First-principles data

dimerized Si(100)-(2×1) with one terminal Si-H bond per dimer atom, etch step (*Si)2(*SiH)SiF + HF(g) + H2O(g) → (*Si)2SiF2 + *SiH2 + H2O(g) (HF breaking the Si-Si dimer bond, with H2O as the proton's relay; biaxially strained by -2%), 1.14 nm² surface cell
functional: HSE06-D3(BJ)//r²SCAN+rVV10
remark: r2SCAN+rVV10 missed its lab check on barriers
activation barrier (from the adsorbed state): 1.13 eV
transition-state energy (relative to the separated reactants): 0.40 eV
reverse barrier (from the adsorbed products): 1.91 eV

2×1-reconstructed Si₀.₅Ge₀.₅(100) surface, one F per dimer atom, etch step (*Ge)(*Si)SiF2 + H(g) → (*Si)SiHF2 + *Ge• (H• breaking the Si-Ge back bond, from the Si side; once the site has reacted with 1 F2), site with one Si initially bonded to two F (1.59, 1.59 Å), one Si (2.34 Å) and one Ge (2.38 Å), cell area 1.22 nm²
functional: r²SCAN+rVV10
remark: this method missed its lab check on barriers; no saddle was found; one random arrangement of the alloy; semilocal DFT tends to lower or remove radicals' barriers
activation barrier (from the start of the path): 0.00 eV

amorphous SiO₂ slab terminated with OH at an areal density of 4.1 nm⁻², etch step (*O)3Si(OH) + H2O(g) + H2O(g) → (*O)2Si(OH)2 + *OH + H2O(g) (H2O breaking the Si-O back bond, with a second H2O as the proton's relay), Si site with initial Si-O bond lengths of 1.60, 1.63, 1.64 and 1.64 Å, cleavage of the 1.64 Å bond, 1.45 nm² surface cell
functional: RPBE//r²SCAN+rVV10
remark: r2SCAN+rVV10 missed its lab check on barriers; a higher saddle may lie on the way; one patch of a glass that a learned potential made; one site of one small amorphous model; the surface is metastable, as it has a lower form
activation barrier (from the adsorbed state): 1.62 eV
transition-state energy (relative to the separated reactants): 0.98 eV
reverse barrier (from the adsorbed products): 1.01 eV

(0001)-oriented β-Si₃N₄ covered by NH₂ and NH species at respective areal densities of 6.0 and 6.0 per nm², etch step (*N)2(*NH)SiF + HF(g) → (*N)2SiF2···*NH2 (HF adding across the Si-N back bond (to *NH); biaxially strained by -4%), 1.38 nm² surface cell
functional: HSE06-D3(BJ)//r²SCAN+rVV10
remark: r2SCAN+rVV10 missed its lab check on barriers; a lower path may exist
activation barrier (from the adsorbed state): 1.48 eV
transition-state energy (relative to the separated reactants): 1.02 eV
reverse barrier: 0.64 eV